When a boron interstitial in GaAlSb2 (P-4m2) (ordered alloy) is calculated with DD-RSH-CAM (remark: a lower state may be missing; the guest may have taken a host atom's site; spin-orbit coupling matters here, and is left out; this method missed its lab check), the (1+/1-) CTL above the VBM is 0.82 eV and the (1+/1-) CTL below the CBM is 0.34 eV.
When an O atom (neighbours In at 2.03 Å (which has 6 O), In at 2.09 Å (5 O), In at 2.16 Å (6 O)) in a-In-Ga-O (cation ratio In:Ga = 3:1) (quenched structure 7, no defects) is calculated with LAK ΔSCF on r2SCAN geometries (remark: not checked against measurements; a learned potential made the glass), the O 1s chemical shift in binding energy, referenced to the average of all O sites in the defect-free film is -0.08 eV.